Computed values

| Compound | Symmetry | Case | Theory | Remark | Result |
|---|---|---|---|---|---|
| C₁₈H₁₀S₄ | No. 2 | 4 GPa | PET-OMAD-S+D3(BJ) (machine-learned potential) | - | volume 9 Å³ per atom |
| BeCuGaTe₃ | No. 9 | - | r2SCAN | - | density 5.652 g/cm³; mean distance to the nearest neighbour 2.494 Å; lattice constant a 7.228 Å; lattice constant b 12.51 Å; lattice constant c 7.235 Å; β of the conventional cell 109.4 ° |
| Ge₂Pb₇C₃ | No. 8 | - | r2SCAN | - | density of states within about 0.4 eV of the Fermi level 0.337 states/eV per atom |
| BaVO₂H | No. 123 | - | PBEsol+DMFT | - | largest lasting moment of a d shell in the paramagnet 1.850 μB; largest instantaneous moment of a d shell 2.198 μB; mass enhancement of the quasiparticles 6.109 |
| Cu2As2O7 | C2/m | +0.8% uniaxial strain along [001] | PET-OMat-S (machine-learned potential) | - | energy relative to the unstrained cell 0.115 meV/atom; uniaxial stress, positive in tension 0.364 GPa |
| ZrW₂MoSe₃S₅ | No. 6 | uniaxially strained by -0.5% along [100] | GFN1-xTB (tight binding) | doubtful: it relaxed to a cell whose proportions differ from the given one's by over 8% | density of states within about 0.4 eV of the Fermi level 0.287 states/eV per atom; energy relative to the unstrained cell 0.198 meV/atom; uniaxial stress, positive in tension -0.580 GPa |
| tetrafluorobenzene (C₆H₂F₄) | No. 14 | 2 GPa | rVV10 | - | lowest optical phonon at the zone centre (negative if imaginary) 45.01 cm⁻¹ |
| Zr₄CoRh₅Sn₄ | No. 6 | - | PET-OMat-S (machine-learned potential) | - | volume 19 Å³ per atom |
| CaB₂O₃F₂ | No. 157 | - | PBEsol | doubtful: two programs disagree under PBEsol | shear modulus (Hill average) 37.11 GPa; Young's modulus (Hill average) 96.34 GPa; Poisson's ratio (Hill average) 0.298 |
| GeSi2 | P-3m1 | +2.4% biaxial strain in the (0001) plane | HSE06 | - | lattice constant a 3.974 Å; lattice constant c 19.11 Å; density 3.274 g/cm³; mean distance to the nearest neighbour 2.394 Å; shortest distance from Ge to its first shell of neighbours 2.426 Å; longest distance from Ge to its first shell of neighbours 2.472 Å |
| VMnCoNi | Pmmm | - | PBEsol | doubtful | lattice constant a 3.449 Å; lattice constant b 3.535 Å; lattice constant c 3.555 Å; density 8.562 g/cm³; mean distance to the nearest neighbour 2.470 Å |
| phosphane (PH₃) | No. 40 | - | HSE06+D3(BJ) | - | calculated band gap 5.4 eV |